DFT results

LAK on r2SCAN geometries gives a Ga atom (neighbours O at 1.87, 1.91 and 1.94 Å; nearest metal Zn at 2.85 Å; 3.33 Å from the defect) with the most spin in its sphere at an O vacancy holding one H (charge 0; as H on metal; the missing O was bonded to 2 Ga and 2 Zn; nearest metals Zn at 1.9 Å, Ga at 2.0 Å, Zn at 2.4 Å, Ga at 2.4 Å and Zn at 3.4 Å) in amorphous Ga-Zn oxide (Ga:Zn = 2:1) (remark: not checked against measurements; a learned potential made the glass; it may ionize in a larger cell; the isotropic part lacks core polarization; this form is never the stable one in HSE06) an isotropic ⁶⁹Ga hyperfine coupling of 2944 MHz, a principal ⁶⁹Ga hyperfine value (smallest in size) of 2884 MHz, a principal ⁶⁹Ga hyperfine value (middle in size) of 2886 MHz and a principal ⁶⁹Ga hyperfine value (largest in size) of 3060 MHz.
LAK on r2SCAN geometries predicts that a Ga atom (neighbours O at 1.84, 1.84 and 1.89 Å; H at 1.60 Å; nearest metal Ga at 3.07 Å; 1.6 Å from the defect) at an O vacancy holding one H (charge 0; as H on metal; the missing O was bonded to 1 In, 1 Ga and 1 Zn; nearest metals Ga at 1.7 Å, Zn at 2.2 Å, In at 2.3 Å, Ga at 2.8 Å and Ga at 3.3 Å) in amorphous InGaZnO4 with a low mass density of 5.53 g cm⁻³ (remark: not checked against measurements; a learned potential made the glass; it may ionize in a larger cell; the isotropic part lacks core polarization; this form is never the stable one in HSE06) has an isotropic ⁶⁹Ga hyperfine coupling of 302 MHz, a principal ⁶⁹Ga hyperfine value (smallest in size) of 289 MHz, a principal ⁶⁹Ga hyperfine value (middle in size) of 289 MHz and a principal ⁶⁹Ga hyperfine value (largest in size) of 330 MHz.
HSE06 on r2SCAN geometries gives a Ga atom (neighbours O at 1.83, 1.94, 1.94, 1.95 and 2.07 Å; nearest metal Ga at 3.16 Å; 5.96 Å from the defect) at an O vacancy holding one H (charge 0; as H on metal; the missing O was bonded to 3 Ga; nearest metals Ga at 1.5 Å, Ga at 2.9 Å, Ga at 3.1 Å, Ga at 3.2 Å and Ga at 3.3 Å) in amorphous Ga-Zn mixed oxide with a molar Ga-to-Zn ratio of 5:1 (remark: not checked against measurements; a learned potential made the glass; this method's Ga and In couplings were 30 to 70% too small in two measured radicals; the isotropic part lacks core polarization; this form is never the stable one in HSE06) an isotropic ⁶⁹Ga hyperfine coupling of 63.7 MHz, a principal ⁶⁹Ga hyperfine value (smallest in size) of 60.3 MHz, a principal ⁶⁹Ga hyperfine value (middle in size) of 60.5 MHz and a principal ⁶⁹Ga hyperfine value (largest in size) of 70.4 MHz.
r2SCAN gives a Ga atom (neighbours O at 1.89, 1.91, 1.95, 1.98 and 1.99 Å; nearest metal Zn at 2.76 Å; 4.26 Å from the defect) at an O vacancy holding one H (charge 0; as H on metal; the missing O was bonded to 1 Ga and 3 Zn; nearest metals Ga at 2.0 Å, Zn at 2.0 Å, Zn at 2.3 Å, Zn at 2.4 Å and Ga at 3.6 Å) in amorphous Ga-Zn oxide (Ga:Zn = 1:2) (remark: not checked against measurements; a learned potential made the glass; this method's Ga and In couplings were 30 to 70% too small in two measured radicals; the isotropic part lacks core polarization; this form is never the stable one in HSE06) an isotropic ⁶⁹Ga hyperfine coupling of 38.8 MHz, a principal ⁶⁹Ga hyperfine value (smallest in size) of 37.1 MHz, a principal ⁶⁹Ga hyperfine value (middle in size) of 37.5 MHz and a principal ⁶⁹Ga hyperfine value (largest in size) of 41.7 MHz.
LAK on r2SCAN geometries gives a Ga atom (neighbours O at 1.84, 1.86 and 1.96 Å; H at 1.55 Å; nearest metal Ga at 3.12 Å; 1.55 Å from the defect) at an O vacancy holding one H (charge 0; as H on metal; the missing O was bonded to 2 Ga and 1 Zn; nearest metals Ga at 1.8 Å, Ga at 1.8 Å, Ga at 3.5 Å, Zn at 3.6 Å and Zn at 3.6 Å) in amorphous Ga-Zn mixed oxide with a molar Ga-to-Zn ratio of 1:1 (remark: not checked against measurements; a learned potential made the glass; the isotropic part lacks core polarization; this form is never the stable one in HSE06) an isotropic ⁶⁹Ga hyperfine coupling of 159 MHz, a principal ⁶⁹Ga hyperfine value (smallest in size) of 141 MHz, a principal ⁶⁹Ga hyperfine value (middle in size) of 145 MHz and a principal ⁶⁹Ga hyperfine value (largest in size) of 191 MHz.
HSE06 on r2SCAN geometries predicts that a Ga atom (neighbours O at 1.85, 1.86, 1.87 and 1.87 Å; nearest metal In at 3.03 Å; 4.89 Å from the defect) at an O vacancy holding one H (charge 0; as H on metal; the missing O was bonded to 2 In and 1 Ga; nearest metals Ga at 1.8 Å, In at 2.4 Å, In at 2.5 Å, Ga at 3.1 Å and Zn at 3.2 Å) in amorphous phase of In-Ga-Zn-O with 3:1:2 cation stoichiometry (remark: not checked against measurements; a learned potential made the glass; it may ionize in a larger cell; this method's Ga and In couplings were 30 to 70% too small in two measured radicals; the isotropic part lacks core polarization; this form is never the stable one in HSE06) has an isotropic ⁶⁹Ga hyperfine coupling of 99.0 MHz, a principal ⁶⁹Ga hyperfine value (smallest in size) of 95.0 MHz, a principal ⁶⁹Ga hyperfine value (middle in size) of 96.0 MHz and a principal ⁶⁹Ga hyperfine value (largest in size) of 106 MHz.
LAK on r2SCAN geometries predicts that a Ga atom (neighbours O at 1.82, 1.84, 1.85 and 1.86 Å; nearest metal Ga at 2.97 Å; 6.5 Å from the defect) at an O vacancy holding one H (charge 0; as H on metal; the missing O was bonded to 2 In and 2 Ga; nearest metals Ga at 1.7 Å, Ga at 2.3 Å, In at 2.4 Å, In at 2.6 Å and Ga at 3.6 Å) in amorphous In-Ga mixed oxide with a molar In-to-Ga ratio of 1:2 (remark: not checked against measurements; a learned potential made the glass; it may ionize in a larger cell; the isotropic part lacks core polarization; this form is never the stable one in HSE06) has an isotropic ⁶⁹Ga hyperfine coupling of 165 MHz, a principal ⁶⁹Ga hyperfine value (smallest in size) of 159 MHz, a principal ⁶⁹Ga hyperfine value (middle in size) of 160 MHz and a principal ⁶⁹Ga hyperfine value (largest in size) of 176 MHz.
r2SCAN gives a Ga atom (neighbours O at 1.86, 1.96, 1.97, 1.97 and 2.01 Å; nearest metal Ga at 3.04 Å; 4.2 Å from the defect) at an O vacancy holding one H (charge 0; as H on metal; the missing O was bonded to 4 Ga; nearest metals Ga at 1.7 Å, Ga at 2.2 Å, Ga at 2.2 Å, Ga at 2.3 Å and Ga at 3.4 Å) in amorphous Ga2O3 (remark: not checked against measurements; a learned potential made the glass; this method's Ga and In couplings were 30 to 70% too small in two measured radicals; the isotropic part lacks core polarization; this form is never the stable one in HSE06) an isotropic ⁶⁹Ga hyperfine coupling of 99.0 MHz, a principal ⁶⁹Ga hyperfine value (smallest in size) of 96.0 MHz, a principal ⁶⁹Ga hyperfine value (middle in size) of 96.0 MHz and a principal ⁶⁹Ga hyperfine value (largest in size) of 104 MHz.
HSE06 on r2SCAN geometries predicts that the metal with the most spin at an O vacancy holding one H (charge 0; with one electron trapped on metals) in amorphous phase of In-Ga-Zn-O with 1:4:1 cation stoichiometry (remark: not checked against measurements; a learned potential made the glass; this method's Ga and In couplings were 30 to 70% too small in two measured radicals; the isotropic part lacks core polarization; such forms are almost never the stable ones; some sites may ionize in a larger cell; some sites have a separate and much higher structure than the next lower charge's) has an isotropic ⁶⁹Ga hyperfine coupling (mean over the 4 sites where it's bonded to 4 O) of 2713 MHz.
HSE06 on r2SCAN geometries predicts that a Ga atom (neighbours O at 1.85, 1.86 and 1.88 Å; H at 1.59 Å; nearest metal Ga at 3.04 Å; 1.59 Å from the defect) at an O vacancy with one H 2.7 Å away (charge 0; as H on metal; the missing O was bonded to 2 In and 2 Ga; the metals nearest to the vacant site are In at 1.9 Å, Ga at 2.1 Å, In at 2.2 Å, Ga at 2.5 Å and Ga at 3.6 Å) in amorphous In-Ga mixed oxide with a molar In-to-Ga ratio of 2:1 (remark: not checked against measurements; a learned potential made the glass; this method's Ga and In couplings were 30 to 70% too small in two measured radicals; the isotropic part lacks core polarization; this form is never the stable one in HSE06) has an isotropic ⁶⁹Ga hyperfine coupling of 65.5 MHz, a principal ⁶⁹Ga hyperfine value (smallest in size) of 56.2 MHz, a principal ⁶⁹Ga hyperfine value (middle in size) of 56.5 MHz and a principal ⁶⁹Ga hyperfine value (largest in size) of 83.7 MHz.
LAK on r2SCAN geometries predicts that a Ga atom (neighbours O at 1.81, 1.84, 1.87 and 1.87 Å; nearest metal Zn at 2.84 Å; 4.39 Å from the defect) at an O vacancy holding one H (charge 0; as H on metal; the missing O was bonded to 1 In, 1 Ga and 1 Zn; nearest metals Ga at 2.1 Å, Zn at 2.2 Å, In at 2.2 Å, Zn at 3.3 Å and Zn at 3.5 Å) in amorphous phase of In-Ga-Zn-O with 1:3:6 cation stoichiometry (remark: not checked against measurements; a learned potential made the glass; it may ionize in a larger cell; the isotropic part lacks core polarization; this form is never the stable one in HSE06) has an isotropic ⁶⁹Ga hyperfine coupling of 75.5 MHz, a principal ⁶⁹Ga hyperfine value (smallest in size) of 72.6 MHz, a principal ⁶⁹Ga hyperfine value (middle in size) of 72.9 MHz and a principal ⁶⁹Ga hyperfine value (largest in size) of 80.9 MHz.
HSE06 on r2SCAN geometries predicts that a Ga atom (neighbours O at 1.89, 1.91, 1.93 and 2.05 Å; nearest metal Ga at 2.86 Å; 1.9 Å from the defect) with the most spin in its sphere at an O vacancy with one H 2.0 Å away (charge 0; as H on metal; the missing O was bonded to 3 In and 1 Zn; the metals nearest to the vacant site are In at 1.9 Å, Ga at 1.9 Å, In at 2.5 Å, In at 3.0 Å and Zn at 3.0 Å) in amorphous phase of In-Ga-Zn-O with 4:1:1 cation stoichiometry (remark: not checked against measurements; a learned potential made the glass; the structure isn't a minimum in HSE06; it may ionize in a larger cell; this method's Ga and In couplings were 30 to 70% too small in two measured radicals; the isotropic part lacks core polarization; this form is never the stable one in HSE06) has an isotropic ⁶⁹Ga hyperfine coupling of 1123 MHz, a principal ⁶⁹Ga hyperfine value (smallest in size) of 1070 MHz, a principal ⁶⁹Ga hyperfine value (middle in size) of 1071 MHz and a principal ⁶⁹Ga hyperfine value (largest in size) of 1228 MHz.